Simulation summary

Formula	Symmetry	System	Functional	Remark	Result
ordered Hf0.5Zr0.5TaN2	Pmm2	-	vdW-DF3-opt2	doubtful: it includes the strain energy of another functional's geometry	heat of formation -1.61 eV atom⁻¹
SnPb2Br6	R-3m	-	hybrid DFT (HSE06)	-	calculated minimum direct band gap 3.088 eV
CsBC	P-6m2	-	DFT (LDA)	-	DOS near EF (about ±0.2 eV) 0.089 states/eV per atom
vanadium disulfide (VS2)	R-3m	under biaxial strain of +1.6% in the (0001) plane	DFT (LDA)	-	calculated bandgap 0.00 eV
CaCuBiTe3	P21/m	-	optB88-vdW	doubtful	conduction-band effective mass 0.31 m0
Cu4AgLa	F-43m	-	hybrid DFT (HSE06)	-	DOS near EF (about ±0.2 eV) 0.402 states/eV per atom
ordered Al0.25In0.75Se	Pm-3m	-	DFT (r2SCAN)	-	ρ_calc 5.905 g/cc; mean NN distance 2.891 angstrom; lattice constant a 5.782 angstrom; mean separation ⟨d⟩ between indium and its 6 closest neighbors 2.891 angstrom; mean separation ⟨d⟩ between aluminum and its 6 closest neighbors 2.891 angstrom
GaAg2YS4	I-4	-	DFT-PBEsol	-	lowest zone-center optical phonon frequency (negative if imaginary) 27.06 cm-1; average high-frequency dielectric constant 6.772; direction-averaged n(0) 2.602
Y3AsS2	P-3m1	in the Sc3AsS2 lattice	LDA+SOC	-	DOS near EF (about ±0.2 eV) 0.323 states/eV per atom
CdBeO2	P-4m2	-	RPA@r2SCAN	-	heat of formation -1.90 eV atom⁻¹
WHf2N3	Immm	-	hybrid DFT (HSE06)	without LO-TO splitting	highest-frequency Γ mode without LO–TO splitting 563 cm-1
SmAs2O4Br	P4/mmm	-	HISS	-	calculated bandgap 0.00 eV